First-principles data

With r2SCAN, we obtain for O vacancy with added F near the amorphous HfO2/amorphous SiO2 interface (depth in a-SiO2 = 0.8 Å, relative to interface 1) (remark: one site in one model; a nearby site is lower; a lower state of another sort isn't counted; not checked against measurements) an E_b(F) referenced to F interstitial 4.8 Å inside a-SiO2, bound > 0, E_F = E_V of a-HfO2 of 4.44 eV.